Computed values

Task: estimate the r2SCAN with HSE06 band edges result for a Ba-on-Ag antisite defect (BaAg) in tetragonal Ag1 Ba1 F1 Se1 [No. 129] (optimal growth conditions for forming the defect) (remark: further charges may be stable).
Answer: formation energy ΔE<sub>f</sub> with the Fermi level at the center of the bandgap 2.44 eV

Q: What does r2SCAN with HSE06 band edges give for an Al interstitial (Al<sub>i</sub>) in orthorhombic Al4 Ga1 P5 [No. 44] (optimal growth conditions for forming the defect) (remark: further charges may be stable)?
A: The formation energy ΔE<sub>f</sub> with the Fermi level at the center of the bandgap is 2.77 eV.

Q: What does r2SCAN with HSE06 band edges give for O-site Cl (ClO) in orthorhombic magnesium orthosilicate [No. 36] (4a site (0, 0.45, 0.98), most favorable growth conditions for the defect) (remark: further charges may be stable)?
A: The formation energy ΔE<sub>f</sub> with the Fermi level at the center of the bandgap is 2.78 eV.

Q: What does r2SCAN with HSE06 band edges give for interstitial Se in Be2SeS [I-42d] (in the growth that favours it most)?
A: The formation energy ΔE<sub>f</sub> with the Fermi level at the center of the bandgap is 4.01 eV.

Q: What does r2SCAN with HSE06 band edges give for interstitial Rb in RbZr2(PO4)3 [R-3c] (in the growth that favours it most) (remark: further charges may be stable)?
A: The formation energy ΔE<sub>f</sub> with the Fermi level at the center of the bandgap is 0.48 eV.

Task: estimate the r2SCAN+rVV10 with HSE06 band edges result for Ge-site Mn (MnGe) in cubic Ge1 Sc2 Se4 [No. 227] (optimal growth conditions for forming the defect) (remark: Its formation energy is below zero at every Fermi level, so either the crystal takes up this defect in bulk, or a competing phase that would limit it isn't listed).
Answer: formation energy ΔE<sub>f</sub> with the Fermi level at the center of the bandgap -0.56 eV

Q: What does r2SCAN with HSE06 band edges give for Ba-site La (LaBa) in orthorhombic barium indate (optimal growth conditions for forming the defect) (remark: further charges may be stable)?
A: The formation energy ΔE<sub>f</sub> with the Fermi level at the center of the bandgap is -0.62 eV.

Task: estimate the r2SCAN with HSE06 band edges result for Mn on Ir's site in BiGaIr2S6 [P21/m] (site 2e at 0.25 0.25 0.75, in the growth that favours it most) (remark: further charges may be stable).
Answer: formation energy ΔE<sub>f</sub> with the Fermi level at the center of the bandgap 0.09 eV

Q: What does r2SCAN with HSE06 band edges give for Mg-site Li (LiMg) in tetragonal Ba1 Mg1 O2 [No. 129] (optimal growth conditions for forming the defect) (remark: further charges may be stable)?
A: The formation energy ΔE<sub>f</sub> with the Fermi level at the center of the bandgap is -0.17 eV.

Q: What does r2SCAN with HSE06 band edges give for Mo-site Ta (TaMo) in orthorhombic rubidium molybdenyl iodate [No. 33] (chemical potentials set by the host's decomposition products)?
A: The formation energy ΔE<sub>f</sub> with the Fermi level at the center of the bandgap is 0.99 eV.

Q: What does r2SCAN with HSE06 band edges give for a Nb-on-Bi antisite defect (NbBi) in triclinic Bi7 Nb3 O18 [No. 1] (1a site (0.62, 0.8, 0.62), most favorable growth conditions for the defect) (remark: further charges may be stable)?
A: The formation energy ΔE<sub>f</sub> with the Fermi level at the center of the bandgap is 0.14 eV.

Q: What does r2SCAN with HSE06 band edges give for Ta on U's site in Li4UO5 [I4/m] (in the growth that favours it most)?
A: The formation energy ΔE<sub>f</sub> with the Fermi level at the center of the bandgap is 0.51 eV.